Simulation summary

## fluorite-type CoSi2 (Fm-3m), (111) surface, 15.3 Å film
r²SCAN results
near-Fermi-level density of states (DOS, window half-width ≈ 0.2 eV): 0.448 states/eV per atom

## NiCu3 (R-3m)
r²SCAN results
near-Fermi-level density of states (DOS, window half-width ≈ 0.2 eV): 0.478 states/eV per atom
average Fermi velocity: 5.839 10⁵ m/s

## Ir1 Ru1, (110) surface slab, film thickness ~8 Å, {100}-oriented with respect to the parent cubic axes, Ni in place of the outermost Ir
GGA-PBE results
near-Fermi-level density of states (DOS, window half-width ≈ 0.2 eV): 1.431 states/eV per atom

## Hf1 S4 V1 (P2/m, No. 10), nanosheet, 1 monolayer
LDA results
near-Fermi-level density of states (DOS, window half-width ≈ 0.2 eV): 0.591 states/eV per atom
degree of spin polarisation around EF: 54.06 %
largest on-site spin moment: 0.718 μ_B

## LiNiOS (P3m1), (11-20) surface, 7.5 Å film
BLYP results
near-Fermi-level density of states (DOS, window half-width ≈ 0.2 eV): 0.710 states/eV per atom

## (11-20) Ag surface (R-3m, No. 166), thickness t = 5.7 Å
r²SCAN results
near-Fermi-level density of states (DOS, window half-width ≈ 0.2 eV): 0.351 states/eV per atom

## (11-20) In4 Li5 surface (P-3m1, No. 164), thickness t = 9.4 Å
r²SCAN results
near-Fermi-level density of states (DOS, window half-width ≈ 0.2 eV): 0.310 states/eV per atom

## Fe2CoPd (P4/mmm)
r²SCAN results
near-Fermi-level density of states (DOS, window half-width ≈ 0.2 eV): 0.398 states/eV per atom
average Fermi velocity: 5.212 10⁵ m/s
degree of spin polarisation around EF: -40.94 %
largest on-site spin moment: 3.179 μ_B